DFT results

Heusler Fe$_2$TiSn (Fm$\bar{3}$m, cubic) was studied in r2SCAN+rVV10, where its compression modulus equals 136 GPa. Within r2SCAN+rVV10, tungstenite (tungsten disulfide) (P6$_3$/mmc, hexagonal) is found to have a compression modulus of 61 GPa. When WS2 (P63/mmc) is measured, the bulk modulus is 61 GPa.